Calculated properties

According to r²SCAN on r²SCAN+rVV10 geometries, a C atom (in CH3S; bonded to 3 H and S) of reacted MeSH (split into CH3S (on Si) and H (on Si)) on clean Si(100)-p(2×2) with buckled dimers (0.85 nm⁻² coverage) (remark: other products may be lower) has a ground-state q_Bader(C) of -0.10 e, a Bader charge of C with the core hole (hole charge included) of -1.12 e and a Bader electrons gained by the adsorbate upon core-hole creation (overestimates the charge transfer) of 0.25.
According to PBE0-D3(BJ)/SMD//B3LYP-D4 with no outer waters, the aqueous conversion of [Ce(NH3)(OH)(H2O)6]²⁺ (distorted square antiprismatic, doublet) to [Ce(NH3)(OH)(H2O)5]²⁺ (pentagonal bipyramidal, doublet) (mass-balanced with liquid-phase water) (remark: not checked against measurements) has a standard ΔG at 25 °C of -1.3 kJ mol⁻¹.